Compound, Symmetry, Case, Functional, Remark, Result
MgCdSn2O6, R3, -, GGA-PBE, -, calculated band gap Eg 1.6 eV
CrBr₂, P-1, -, DFT-LDA, -, maximum local spin moment 3.356 μ_B
CsAuBr2Cl, Cm, -2% biaxial strain in the (100) plane, HSE06@PBE, "doubtful: the step to a band edge, which was taken from another method's bands, may not hold here", calculated band gap Eg 0.3 eV
ordered Hf₀.₅Ti₀.₅N, P4/mmm, +0.8% uniaxial strain along [110], r²SCAN, without LO-TO splitting, ω_max(Γ) 569 cm⁻¹
LiAgTaNbO₆, R3, on the lattice of NaLiTaNbO6, PW91, -, electron effective mass 1.41 m_0
ordered W₀.₅Mo₀.₅O₃, Pmm2, -, r²SCAN, doubtful: it includes the strain energy of another functional's geometry, heat of formation -2.2 eV per atom
NiPd₃Ge₄, Pm, -, r²SCAN, -, density of states N(E) averaged over approximately EF ± 0.2 eV 0.262 states/eV per atom
Bi₂Se₂Te, -, "sheet, +2% biaxial strain in its plane", MACE-MPA-0+D3(BJ) (machine-learned potential), without LO-TO splitting, ω_max(Γ) 193 cm⁻¹
Y₄NiCd, F-43m, -, GGA-PBE, -, maximum local spin moment 0.000 μ_B
Ru3Al, Fm-3m, on the lattice of Cu3Al, MACE-MPA-0 (machine-learned potential), -, softest optical mode frequency at q = 0 (negative if unstable) 206.1 cm⁻¹
CoNi, P4/mmm, -, GGA-PBEsol, -, volume 10 Å^3/atom
W₄GaAlC₂, P-6m2, -, optB88-vdW, doubtful: it includes the strain energy of another functional's geometry, heat of formation 0.0 eV per atom